Simulation summary

compound	symmetry	case	method	remark	result
ferroelectric LiNbO₃	-	K_Li, with the pure elements as reservoirs	r2SCAN with HSE06 band edges	not converged with the cell's size; not checked against measurements	formation energy with Fermi level in mid gap 2.00 eV; most stable charge with Fermi level in mid gap 0.00 e
ordered Ga₀.₇₅Al₀.₂₅P	P4̄3m	Sb_P, an ordered alloy, with the pure elements as reservoirs	rev-vdW-DF2 with HSE06 band edges	not checked against measurements	formation energy with Fermi level in mid gap 1.27 eV; most stable charge with Fermi level in mid gap 0.00 e
ordered In₀.₂₅Al₀.₇₅As	P4̄3m	Zr_Al, an ordered alloy, with the pure elements as reservoirs	HSE	a hybrid suits this metal reservoir poorly; not checked against measurements	formation energy with Fermi level in mid gap 0.75 eV; most stable charge with Fermi level in mid gap 1 e; formation energy with Fermi level at valence band top (charge +1) -0.33 eV; formation energy with Fermi level at valence band top (charge 0) 1.01 eV
ordered Ga₀.₂₅Al₀.₇₅P	P4̄3m	Ce_Ga, an ordered alloy, with the pure elements as reservoirs	rev-vdW-DF2 with HSE06 band edges	not converged with the cell's size; not checked against measurements	formation energy with Fermi level in mid gap 0.84 eV; most stable charge with Fermi level in mid gap 0.00 e
ordered Ga₀.₁₂₅Al₀.₈₇₅N	Cm	Sr_Al, an ordered alloy, on the 2a site with 4 N neighbours at a mean 1.90 Å, with the pure elements as reservoirs	r2SCAN with HSE06 band edges	not converged with the cell's size; not checked against measurements	formation energy with Fermi level in mid gap 4.90 eV; most stable charge with Fermi level in mid gap -1 e
Mg3CdTe4	P-43m	Y on Cd's site, an ordered alloy, with the pure elements as reservoirs	HSE	a hybrid suits this metal reservoir poorly; not checked against measurements	formation energy with Fermi level in mid gap -1.60 eV; most stable charge with Fermi level in mid gap 1 e; formation energy with Fermi level at valence band top (charge +1) -2.97 eV
Te-I	-	Br_Te, with the pure elements as reservoirs	HSE	an unsure finite-size correction; not checked against measurements	formation energy with Fermi level in mid gap 0.16 eV
fluorite CaF₂	-	Be_Ca, with the pure elements as reservoirs	rev-vdW-DF2 with HSE06 band edges	not checked against measurements	formation energy with Fermi level in mid gap 3.75 eV; most stable charge with Fermi level in mid gap 0.00 e